Calculated properties

Crystal & System & Theory & Remark & Result \\
\hline
adsorbate-free Ru(0001) & surface Ru atom (bonded to 9 Ru, and to Cl and Mo of the adsorbate; 0.1 Å above the adsorbate-free surface's top heavy atom) beside the adsorbed product of the step MoO2Cl2 → MoOCl2* + O*, 0.99 nm⁻² coverage & PBEsol ΔSCF on r²SCAN+rVV10 geometries & its lab check passed, but had no case like this; the product may have lower forms & Ru 3d5/2 core-level binding energy relative to E$_{F}$ (calibrated against one experimental peak) 279.84 eV; XPS chemical shift of Ru 3d5/2 from the substrate component -0.15 eV \\
bare RuAl (110) substrate & surface Ru atom (bonded to 6 Al and 4 Ru, and to O of the adsorbate; level with the adsorbate-free surface's top heavy atom; one of 2 alike) beside intact adsorbed OH, 1.00 nm⁻² coverage & PBEsol ΔSCF on r²SCAN+rVV10 geometries & its lab check passed, but had no case like this; its calibration, in a metal, may not carry over & Ru 3d5/2 core-level binding energy relative to E$_{F}$ (calibrated against one experimental peak) 278.68 eV \\